| Crystal | System | Method | Remark | Vacuum level on the side the polarization points toward minus that on the opposite side [eV] |
|---|---|---|---|---|
| unsupported 4-cation-layer (101) slab cleaved from ferroelectric o-ZrO2 (Pca21) | polar c axis, OH⁻ groups added to the positive face and H⁺ ions to the negative face, 1 of each per 37 Å² surface cell | LDA on r²SCAN+rVV10 geometries | not checked against measurements; sensitive to the arrangement of H | -0.22 |
| unsupported 5-cation-layer (111) slab cleaved from ferroelectric o-HfO2 (Pca21) | polar axis along c, 2 O replaced by NH on each surface per 45 Å² cell | r²SCAN on r²SCAN+rVV10 geometries | not checked against measurements; sensitive to the arrangement of H | -1.49 |